Simulation summary

cubic CsFeO2 by r2SCAN+U → NN Fe–O separation 1.85 Å, NN Cs–O separation 3.54 Å
Mg2CrN3 (Cmc21) by DFT (r2SCAN) → NN Cr–N separation 1.74 Å, NN Mg–N separation 2.07 Å
YbRhIn2 (Cmcm) by DFT (r2SCAN) → NN Rh–In separation 2.76 Å, NN Yb–Rh separation 2.91 Å
GaSi3C3N (Pm) by DFT (r2SCAN) → NN Si–N separation 1.79 Å, NN Si–C separation 1.86 Å, NN Ga–N separation 1.99 Å